DFT results

When CsScRh5As2 (cesium scandium rhodium arsenide) (No. 123) is calculated with DFT (PBE), the magnetic moment is 0.00 μB per atom.

We ran DFT (PBE) on the Ba-La-Sn compound BaLa3Sn2 (No. 129) and found that its maximum local magnetic moment is 0.09 μ_B, its spontaneous magnetization is 0.02 T, its modulus of the electron spin polarization P(EF) is 10 % and its magnetic energy difference ΔE = E_other − EFM (lowest-energy other order) is 2.8 meV per magnetic atom.

We ran r2SCAN+rVV10 on CaBe2As2 (calcium beryllium arsenide) (No. 164) and found that its ΔHf is -0.77 eV atom⁻¹.

We ran HSE06 hybrid DFT on chromatite (calcium chromate(VI)) and found that its calculated smallest direct gap is 3.68 eV.

When KTmS2 (potassium thulium sulfide) (No. 166) is calculated with r2SCAN, with faces that a learned potential relaxed and DFT didn't, the formation energy of a 5 nm nanoparticle from MLIP-relaxed slabs (no DFT relaxation) is -2.070 eV atom⁻¹.

When Ge on As's site in K2SiAs2 (Ibam) is calculated with the study of a defect (r2SCAN+rVV10, against HSE06's band edges, with one trapped carrier's self-interaction removed), the E_f(defect) at EF = (EV + EC)/2 for the most favorable chemical potentials is 0.59 eV.

When copper(I) tetrathiophosphate (Cu3PS4) (No. 186) is calculated with r2SCAN+rVV10, the magnetic moment is 0.00 μB per atom.

When Ni7B3 (nickel boride) (No. 186) is calculated with r2SCAN meta-GGA, the ΔHf is -0.25 eV atom⁻¹.

When Sr3NdNi4 (R-3m) is calculated with r2SCAN, for its lowest face, the surface energy is 0.35 J m⁻² and the Φ is 2.94 eV.

When the (111) surface of LiCuSb (lithium copper antimonide) (No. 216) (alternative slab cut) is calculated with r2SCAN meta-GGA, the surface energy σ is 0.82 J m⁻².

When the F–Si–Si–H surface dimer under −1% strain is calculated with DFT (PBE), the steric and strain contribution to the energy is 0.13 eV per dimer and the ionization energy (IE) is 5.44 eV.

When Rb2BeS2 (rubidium beryllium sulfide) (No. 72) is calculated with r2SCAN+rVV10, the magnetic moment is 0.00 μB per atom.

When MgAl3C3 (magnesium aluminum carbide) (No. 194) is calculated with r2SCAN meta-GGA, the cell volume per atom is 11.5 Å³ per atom.

In the lab, Br2OTh (phase not stated) shows a formation enthalpy of -270 kcal/mol (298 K). We ran r2SCAN+rVV10 on Br2OTh (No. 160) and found that its ΔHf is -2.86 eV atom⁻¹.

When Cu2MgTe2 (copper magnesium telluride) (No. 164) is calculated with r2SCAN meta-GGA, the calculated smallest direct gap is 1.28 eV.

When PdPtSi (palladium platinum silicide) (No. 12) is calculated with DFT (PBEsol), the ΔHf is -0.72 eV atom⁻¹.